At the r²SCAN+rVV10 level, a surface Ti atom (bonded to 5 N, and to Cl of the adsorbate; 0.1 Å below the adsorbate-free surface's top heavy atom; one of 2 alike) beside intact adsorbed AlMeCl2 on pristine TiN (100) facet (coverage 0.86 per nm²) shows a distance from Ti to its nearest bonded N neighbour of 2.04 Å, a longest Ti–N bond length of 2.23 Å and a distance from surface Ti to the bonded Cl atom of the adsorbate of 2.65 Å.